ring cleavage of surface-bound cyclo[CCHCHCHCH] to give the open-chain species CHCHCHCHC* on W(110) by rev-vdW-DF2 → C···C distance in the TS, breaking bond 1.94 Å, magnitude of the TS imaginary frequency with the slab atoms held fixed 349 cm^-1, net Bader charge of the adsorbate at the transition state -1.51 e, zero-point vibrational energy correction to the forward reaction barrier -0.08 eV